B$_5$N$_2$P$_2$As in I-4m2
functional: optB88-vdW
effective mass of electrons: 0.29 m0

tetragonal Cs4OBrI in No. 107
functional: r2SCAN meta-GGA
effective mass of electrons: 0.40 m0

Pb$_3$S$_2$Se in P4/mmm
functional: DFT (PBEsol)
effective mass of electrons: 0.14 m0

SrSnF$_6$ in R-3m
functional: r2SCAN meta-GGA
effective mass of electrons: 0.59 m0

MgAg$_2$SiS$_4$ in P-42m
functional: MGGAC
effective mass of electrons: 0.38 m0

Ca$_2$MgSe$_3$ in P-3m1
functional: r2SCAN meta-GGA
effective mass of electrons: 0.43 m0

CuScTe2 in R3m
functional: MVS
effective mass of electrons: 1.96 m0

LaLuTa$_2$O$_8$ in C2
functional: DFT (PBEsol)
remark: doubtful
effective mass of electrons: 1.43 m0